First-principles data

formula	symmetry	system	method	result
O4SiSr2	Fddd	at 600 kelvin	r2SCAN meta-GGA	phononic part of the thermal conductivity for heat flow along the crystallographic a axis 2.1 W m⁻¹ K⁻¹; LTC along the b-axis 2.9 W m⁻¹ K⁻¹; κL,c 2.2 W m⁻¹ K⁻¹
La2ScSe6Y	P2_1/c	at 600 kelvin	r2SCAN+rVV10	lattice component of thermal conductivity (κl) 0.83 W m⁻¹ K⁻¹; kL (no isotope scattering) 0.83 W m⁻¹ K⁻¹; lattice thermal conductivity at a grain size of 100 nm 0.76 W m⁻¹ K⁻¹; thermal diffusivity of the lattice 0.54 mm²/s; constant-volume heat capacity 1.53 MJ/(m³ K); heat-capacity-weighted mean anharmonic linewidth relative to frequency (%) 4.7
BaCaMgAs2	Cmc21	at 600 K	r2SCAN+rVV10	lattice component of thermal conductivity (κl) 1.2 W m⁻¹ K⁻¹; kL (no isotope scattering) 1.2 W m⁻¹ K⁻¹; lattice thermal conductivity at a grain size of 100 nm 0.94 W m⁻¹ K⁻¹; thermal diffusivity of the lattice 0.79 mm²/s; constant-volume heat capacity 1.46 MJ/(m³ K); heat-capacity-weighted mean anharmonic linewidth relative to frequency (%) 3.3
O4PdScZn	C2/c	at 600 kelvin	r2SCAN meta-GGA	phononic part of the thermal conductivity for heat flow along the crystallographic a axis 10 W m⁻¹ K⁻¹; LTC along the b-axis 8.8 W m⁻¹ K⁻¹; κL,c 8.7 W m⁻¹ K⁻¹
AsCa3Cl3	Pm-3m	at 300 kelvin	r2SCAN+rVV10	lattice component of thermal conductivity (κl) 4.3 W m⁻¹ K⁻¹; kL (no isotope scattering) 4.4 W m⁻¹ K⁻¹; lattice thermal conductivity at a grain size of 100 nm 2.8 W m⁻¹ K⁻¹; thermal diffusivity of the lattice 3.0 mm²/s; constant-volume heat capacity 1.47 MJ/(m³ K); heat-capacity-weighted mean anharmonic linewidth relative to frequency (%) 2.5
Ba2O8Si3	P2_1/c	at 300 kelvin	r2SCAN meta-GGA	phononic part of the thermal conductivity for heat flow along the crystallographic a axis 1.3 W m⁻¹ K⁻¹; LTC along the b-axis 2.2 W m⁻¹ K⁻¹; κL,c 1.3 W m⁻¹ K⁻¹
AlCdCuS3	Cm	at 300 kelvin	r2SCAN meta-GGA	lattice component of thermal conductivity (κl) 5.7 W m⁻¹ K⁻¹; kL (no isotope scattering) 5.7 W m⁻¹ K⁻¹; lattice thermal conductivity at a grain size of 100 nm 2.6 W m⁻¹ K⁻¹; thermal diffusivity of the lattice 3.2 mm²/s; constant-volume heat capacity 1.80 MJ/(m³ K); heat-capacity-weighted mean anharmonic linewidth relative to frequency (%) 3.1
MnTi2SbO8	Cmmm	at 600 K	r2SCAN+U	phononic part of the thermal conductivity for heat flow along the crystallographic a axis 4.8 W m⁻¹ K⁻¹; LTC along the b-axis 4.3 W m⁻¹ K⁻¹; κL,c 6.2 W m⁻¹ K⁻¹
FO3V2	Amm2	at 300 kelvin	r2SCAN+U	phononic part of the thermal conductivity for heat flow along the crystallographic a axis 25 W m⁻¹ K⁻¹; LTC along the b-axis 17 W m⁻¹ K⁻¹; κL,c 8.8 W m⁻¹ K⁻¹
N6Si2Sr5	C2/c	at 300 kelvin	r2SCAN meta-GGA	lattice component of thermal conductivity (κl) 1.6 W m⁻¹ K⁻¹; kL (no isotope scattering) 1.6 W m⁻¹ K⁻¹; lattice thermal conductivity at a grain size of 100 nm 1.4 W m⁻¹ K⁻¹; thermal diffusivity of the lattice 0.85 mm²/s; constant-volume heat capacity 1.93 MJ/(m³ K); heat-capacity-weighted mean anharmonic linewidth relative to frequency (%) 2.4
F6HfNi	R-3	at 300 kelvin	r2SCAN+U	phononic part of the thermal conductivity for heat flow along the crystallographic a axis 3.9 W m⁻¹ K⁻¹; LTC along the b-axis 3.9 W m⁻¹ K⁻¹; κL,c 5.6 W m⁻¹ K⁻¹
Y2VO4(AsO4)	I-4m2	at 600 K	r2SCAN meta-GGA	lattice component of thermal conductivity (κl) 4.8 W m⁻¹ K⁻¹; kL (no isotope scattering) 4.8 W m⁻¹ K⁻¹; lattice thermal conductivity at a grain size of 100 nm 3.9 W m⁻¹ K⁻¹; thermal diffusivity of the lattice 1.7 mm²/s; constant-volume heat capacity 2.84 MJ/(m³ K); heat-capacity-weighted mean anharmonic linewidth relative to frequency (%) 3.5
La3AlVSe7	P63	at 300 K	r2SCAN+rVV10	phononic part of the thermal conductivity for heat flow along the crystallographic a axis 1.1 W m⁻¹ K⁻¹; LTC along the b-axis 1.1 W m⁻¹ K⁻¹; κL,c 1.9 W m⁻¹ K⁻¹
NPSr2Zn	P2_1/m	at 600 kelvin	r2SCAN meta-GGA	lattice component of thermal conductivity (κl) 2.2 W m⁻¹ K⁻¹; kL (no isotope scattering) 2.2 W m⁻¹ K⁻¹; lattice thermal conductivity at a grain size of 100 nm 1.7 W m⁻¹ K⁻¹; thermal diffusivity of the lattice 1.2 mm²/s; constant-volume heat capacity 1.86 MJ/(m³ K); heat-capacity-weighted mean anharmonic linewidth relative to frequency (%) 3.8
O3PrRh	Pnma	at 300 kelvin	r2SCAN meta-GGA	lattice component of thermal conductivity (κl) 7.3 W m⁻¹ K⁻¹; kL (no isotope scattering) 7.3 W m⁻¹ K⁻¹; lattice thermal conductivity at a grain size of 100 nm 5.0 W m⁻¹ K⁻¹; thermal diffusivity of the lattice 2.7 mm²/s; constant-volume heat capacity 2.66 MJ/(m³ K); heat-capacity-weighted mean anharmonic linewidth relative to frequency (%) 1.8
Li2CaGeO4	I-42m	at 300 K	r2SCAN meta-GGA	phononic part of the thermal conductivity for heat flow along the crystallographic a axis 8.6 W m⁻¹ K⁻¹; LTC along the b-axis 8.6 W m⁻¹ K⁻¹; κL,c 5.5 W m⁻¹ K⁻¹
Eu2GeOsO8	C2	at 600 K	r2SCAN meta-GGA	lattice component of thermal conductivity (κl) 2.0 W m⁻¹ K⁻¹; kL (no isotope scattering) 2.0 W m⁻¹ K⁻¹; lattice thermal conductivity at a grain size of 100 nm 1.7 W m⁻¹ K⁻¹; thermal diffusivity of the lattice 0.66 mm²/s; constant-volume heat capacity 3.02 MJ/(m³ K); heat-capacity-weighted mean anharmonic linewidth relative to frequency (%) 4.2
IrO6SrTi	P312	at 600 kelvin	r2SCAN meta-GGA	lattice component of thermal conductivity (κl) 2.0 W m⁻¹ K⁻¹; kL (no isotope scattering) 2.0 W m⁻¹ K⁻¹; lattice thermal conductivity at a grain size of 100 nm 1.7 W m⁻¹ K⁻¹; thermal diffusivity of the lattice 0.70 mm²/s; constant-volume heat capacity 2.79 MJ/(m³ K); heat-capacity-weighted mean anharmonic linewidth relative to frequency (%) 7.7
AlO6Sc3	Cmc2_1	at 600 kelvin	r2SCAN meta-GGA	phononic part of the thermal conductivity for heat flow along the crystallographic a axis 2.9 W m⁻¹ K⁻¹; LTC along the b-axis 2.2 W m⁻¹ K⁻¹; κL,c 3.5 W m⁻¹ K⁻¹
P2PtS6	C2	at 600 kelvin	r2SCAN+rVV10	phononic part of the thermal conductivity for heat flow along the crystallographic a axis 7.3 W m⁻¹ K⁻¹; LTC along the b-axis 7.1 W m⁻¹ K⁻¹; κL,c 1.7 W m⁻¹ K⁻¹
B2MgO6Si	R-3	at 300 kelvin	r2SCAN meta-GGA	phononic part of the thermal conductivity for heat flow along the crystallographic a axis 30 W m⁻¹ K⁻¹; LTC along the b-axis 30 W m⁻¹ K⁻¹; κL,c 16 W m⁻¹ K⁻¹
S2Sr3Te	P-3m1	at 600 kelvin	r2SCAN+rVV10	phononic part of the thermal conductivity for heat flow along the crystallographic a axis 2.2 W m⁻¹ K⁻¹; LTC along the b-axis 2.2 W m⁻¹ K⁻¹; κL,c 2.3 W m⁻¹ K⁻¹
S3Se2Sr6Te	C2/m	at 300 kelvin	r2SCAN+rVV10	lattice component of thermal conductivity (κl) 5.0 W m⁻¹ K⁻¹; kL (no isotope scattering) 5.1 W m⁻¹ K⁻¹; lattice thermal conductivity at a grain size of 100 nm 3.0 W m⁻¹ K⁻¹; thermal diffusivity of the lattice 3.8 mm²/s; constant-volume heat capacity 1.33 MJ/(m³ K); heat-capacity-weighted mean anharmonic linewidth relative to frequency (%) 1.2
CdZnGe2P4	I-4	at 300 K	r2SCAN meta-GGA	lattice component of thermal conductivity (κl) 19 W m⁻¹ K⁻¹; kL (no isotope scattering) 20 W m⁻¹ K⁻¹; lattice thermal conductivity at a grain size of 100 nm 6.1 W m⁻¹ K⁻¹; thermal diffusivity of the lattice 11 mm²/s; constant-volume heat capacity 1.73 MJ/(m³ K); heat-capacity-weighted mean anharmonic linewidth relative to frequency (%) 0.66
BCrNO	Pmc2_1	at 600 kelvin	r2SCAN meta-GGA	lattice component of thermal conductivity (κl) 11 W m⁻¹ K⁻¹; kL (no isotope scattering) 11 W m⁻¹ K⁻¹; lattice thermal conductivity at a grain size of 100 nm 9.5 W m⁻¹ K⁻¹; thermal diffusivity of the lattice 2.6 mm²/s; constant-volume heat capacity 4.23 MJ/(m³ K); heat-capacity-weighted mean anharmonic linewidth relative to frequency (%) 3.3
O4Y2	C2/m	at 300 kelvin	r2SCAN meta-GGA	phononic part of the thermal conductivity for heat flow along the crystallographic a axis 18 W m⁻¹ K⁻¹; LTC along the b-axis 18 W m⁻¹ K⁻¹; κL,c 16 W m⁻¹ K⁻¹
O2V	Pnma	at 600 kelvin	r2SCAN+U	phononic part of the thermal conductivity for heat flow along the crystallographic a axis 4.1 W m⁻¹ K⁻¹; LTC along the b-axis 5.0 W m⁻¹ K⁻¹; κL,c 4.2 W m⁻¹ K⁻¹
Ba3P6O6N8	P-3	at 300 K	r2SCAN meta-GGA	lattice component of thermal conductivity (κl) 4.2 W m⁻¹ K⁻¹; kL (no isotope scattering) 4.2 W m⁻¹ K⁻¹; lattice thermal conductivity at a grain size of 100 nm 3.0 W m⁻¹ K⁻¹; thermal diffusivity of the lattice 2.2 mm²/s; constant-volume heat capacity 1.96 MJ/(m³ K); heat-capacity-weighted mean anharmonic linewidth relative to frequency (%) 1.2
CSeY2	R3m	at 300 kelvin	r2SCAN meta-GGA	lattice component of thermal conductivity (κl) 9.4 W m⁻¹ K⁻¹; kL (no isotope scattering) 9.8 W m⁻¹ K⁻¹; lattice thermal conductivity at a grain size of 100 nm 6.6 W m⁻¹ K⁻¹; thermal diffusivity of the lattice 5.1 mm²/s; constant-volume heat capacity 1.84 MJ/(m³ K); heat-capacity-weighted mean anharmonic linewidth relative to frequency (%) 1.6
K2Mn2O15Si4Zn4	Imm2	at 300 kelvin	r2SCAN+U	lattice component of thermal conductivity (κl) 1.3 W m⁻¹ K⁻¹; kL (no isotope scattering) 1.3 W m⁻¹ K⁻¹; lattice thermal conductivity at a grain size of 100 nm 1.1 W m⁻¹ K⁻¹; thermal diffusivity of the lattice 0.59 mm²/s; constant-volume heat capacity 2.19 MJ/(m³ K); heat-capacity-weighted mean anharmonic linewidth relative to frequency (%) 8.0
NaS7SiY3	P6_3	at 600 kelvin	r2SCAN meta-GGA	phononic part of the thermal conductivity for heat flow along the crystallographic a axis 1.1 W m⁻¹ K⁻¹; LTC along the b-axis 1.1 W m⁻¹ K⁻¹; κL,c 1.4 W m⁻¹ K⁻¹
BCl12Sc7	R3	at 600 kelvin	r2SCAN meta-GGA	lattice component of thermal conductivity (κl) 1.1 W m⁻¹ K⁻¹; kL (no isotope scattering) 1.2 W m⁻¹ K⁻¹; lattice thermal conductivity at a grain size of 100 nm 0.99 W m⁻¹ K⁻¹; thermal diffusivity of the lattice 0.63 mm²/s; constant-volume heat capacity 1.83 MJ/(m³ K); heat-capacity-weighted mean anharmonic linewidth relative to frequency (%) 4.0